{"formula": "Ca5Cu6O12", "sg": "P2/c", "case": "(010) surface, ending in 3 Ca (out of 5 Ca) over 4 O, Cu6O4, 4 O, 5 Ca, 2 O and 2 O and, on the other side, ending in 2 Ca (out of 5 Ca) over 2 O and 2 O", "xc": "DFT (r2SCAN)", "remark": "The ionisation energy lies outside the usual range, so it may be wrong", "averaged surface energy E_surf [J/m^2]": 1.17, "mean direction-averaged surface stress (tensile positive) [N/m]": -0.1}
{"formula": "SrRuIrAs2", "sg": "No. 119", "case": "(103) surface plane, outermost layer Ru, subsurface As and, on the other side, outermost layer Ir, subsurface As", "xc": "DFT (r2SCAN)", "averaged surface energy E_surf [J/m^2]": 0.99, "mean direction-averaged surface stress (tensile positive) [N/m]": 0.3}
{"formula": "CuNiCr4Se8", "sg": "F-43m", "case": "(111) surface, ending in Cr over Cu and, on the other side, ending in Ni over 3 Se", "xc": "DFT (r2SCAN)", "averaged surface energy E_surf [J/m^2]": 0.76, "mean direction-averaged surface stress (tensile positive) [N/m]": 0.1}
{"formula": "In3AlSb4", "sg": "No. 215", "case": "(210) surface plane, outermost layer half a layer of Sb, subsurface Sb and 2 In and, on the other side, outermost layer half a layer of Sb, subsurface InAl", "xc": "r²SCAN+rVV10", "averaged surface energy E_surf [J/m^2]": 0.78, "mean direction-averaged surface stress (tensile positive) [N/m]": 1.0}
{"formula": "BaLa5Te8", "sg": "No. 82", "case": "(101) surface plane, outermost layer half a layer of Te, subsurface Ba and, on the other side, outermost layer half a layer of Te, subsurface La and Te", "xc": "r²SCAN+rVV10", "averaged surface energy E_surf [J/m^2]": 0.73, "mean direction-averaged surface stress (tensile positive) [N/m]": 1.0}
{"formula": "Y3FeGa3Ge2", "sg": "P-62m", "case": "(0001) surface, ending in Ga3Ge2 over Y3Fe and, on the other side, ending in Y3Fe over Ga3Ge2", "xc": "DFT (r2SCAN)", "averaged surface energy E_surf [J/m^2]": 1.77, "mean direction-averaged surface stress (tensile positive) [N/m]": 0.5}
{"formula": "SrAuZn3", "sg": "No. 107", "case": "(112) surface plane, outermost layer Au, subsurface SrZn2 and, on the other side, outermost layer Zn, subsurface SrZn2", "xc": "DFT (r2SCAN)", "averaged surface energy E_surf [J/m^2]": 0.77, "mean direction-averaged surface stress (tensile positive) [N/m]": 0.7}
{"formula": "ThRhSn", "sg": "P-62m", "case": "(0001) surface, ending in Th3Rh over Rh2Sn3 and, on the other side, ending in Rh2Sn3 over Th3Rh", "xc": "DFT (r2SCAN)", "averaged surface energy E_surf [J/m^2]": 1.68, "mean direction-averaged surface stress (tensile positive) [N/m]": 2.3}